Computed values

N₂O on α-quartz SiO₂(0001) with 9.7 geminal silanols per nm², coverage 0.70 per nm², intact by HSE06-D3//r²SCAN+rVV10 (remark: the same calculation in r2SCAN+rVV10 missed its lab check) → electronic adsorption energy ΔE_ads, exothermic negative -0.19 eV